DFT results

Cl2O2Pb2Sr (C2/m, no. 12) / vdW-DF-cx (remark: doubtful) / hole mass (harmonic mean over directions): 3.312 m_e
KTlO2 (P-3m1) / LDA / hole mass (harmonic mean over directions): 1.081 m_e